Computed values

Crystal; Symmetry; Method; E_f [eV per atom]
Al₆Ni₅; #71; r2SCAN; -0.64
Li4Ga2RhTi4IrO16; P21; r2SCAN; -2.45